Calculated properties

With DFT-PBEsol, we obtain for Ti₄Fe₄CoIr₃In₄ (P4̄3m, no. 215) (remark: doubtful: the cell and its end members may not have kept one structure) a mixing energy relative to TiFeIrIn and TiFeCoIn in the F4̄3m structure of -0.129 meV per atom.
Calculations on Ti₂Fe₂CoIrIn₂ (P4̄m2, no. 115) with LAK (remark: doubtful: it includes the strain energy of another functional's geometry) yield a mixing energy relative to TiFeIrIn and TiFeCoIn in the F4̄3m structure of 4.985 meV per atom.